First-principles data

- (101)-oriented α-cristobalite SiO₂ with a single-silanol surface concentration of 4.9 × 10¹⁴ cm⁻², Si atom (in Cl4H2NSi2; bonded to 3 Cl and Si) of the adsorbed product of the step O-Si(SiCl3)Cl2* + NH3 → O-Si(SiCl3)Cl(NH2)* + HCl (earlier: Si2Cl6 binds at O-H and loses Cl as HCl; SiCl3 = trichlorosilyl), coverage 0.61 × 10¹⁴ cm⁻²: PBEsol ΔSCF on r2SCAN+rVV10 geometries (remark: not checked against measurements; the product may have lower forms) Si 2p3/2 binding energy minus that of Si bonded to 3 Cl and Si in gaseous Si₂Cl₆ -0.43 eV
- β-Si3N4 in P63/m, Cr on Si's site, charge 0, spin 1, about Cs symmetry, nucleus: N with 2 Si at 1.73 Å and 1 Cr at 1.79 Å, 1.79 Å from the atom with the most spin: HSE ¹⁴N isotropic hyperfine coupling constant -5.71 MHz, axial part b of the ¹⁴N hyperfine interaction (A∥ = a_iso + 2b) 0.62 MHz, ¹⁴N nuclear quadrupole coupling constant -1.14 MHz, nuclear quadrupole coupling asymmetry η 0.22, integrated spin magnetization in the atom's Voronoi volume -0.033 electrons, N_s↑ − N_s↓ in the atom's PAW sphere -0.005 electrons
- reactant complex of the gas-phase oxygen transfer MoI4 + N2O → MoOI4 + N2, S = 1: r2SCAN-D4//ωB97X-D3(BJ) (remark: not checked against measurements) relative enthalpy at 298 K (vs. separated reactants) -4.9 kJ/mol
- SiH₃ adsorbed on the CH₃CH(CH₃)O-precovered, Si-terminated C54-TiSi₂(111) surface (4.4 CH₃CH(CH₃)O/nm²), 1.36 nm² surface supercell: rev-vdW-DF2 (remark: this method missed its lab check on clean surfaces; the surface itself rearranges; an adsorbed state may be short-lived; the layer has a lower arrangement that the search missed; the search may have missed a lower arrangement of the layer) formation energy relative to SiH₄(g) and H₂(g) 0.32 eV, E_ads − E_ads(clean surface), positive if weaker 0.72 eV
- a-InGaZnO₄ model prepared by cooling at 3 K/ps, O atom (bonded to 2 In and 2 Ga at 1.94 to 2.31 Å), defect-free quenched configuration #1: r2SCAN with semicore states (remark: such values missed their lab check; a learned potential made the glass) C_Q (e²qQ/h) of ¹⁷O 4.21 MHz
- SiMe3Cl adsorbed on bare Si(100), with buckled dimers (p(2×2)), undissociated, 0.85 molecules/nm²: RPA@PBEsol//r2SCAN+rVV10 (remark: not checked against measurements; at best metastable, as a reacted form is lower in r2SCAN+rVV10) electronic adsorption energy ΔE_ads, exothermic negative -0.49 eV
- amorphous In-Ga-O with In:Ga = 1:1, Ga atom (bonded to 5 O; 2.52 Å from the defect) at interstitial H (charge +1; as a hydroxyl; nearest metals Ga at 2.4 Å, Ga at 2.5 Å, In at 2.5 Å, In at 2.6 Å and Ga at 3.1 Å): LAK on r2SCAN geometries (remark: such values missed their lab check; a learned potential made the glass) C_Q(⁷¹Ga) 20.7 MHz
- H_i defect in amorphous In-Ga-Zn oxide, cation ratio In:Ga:Zn = 5:1:6, averaged over samples: HISS (remark: a learned potential made the glass; not checked against measurements; some of its traps are shallow in r2SCAN, and may ionise in a larger cell) CTL (+1/-1) depth from the CBM, most stable site at each charge -0.42 eV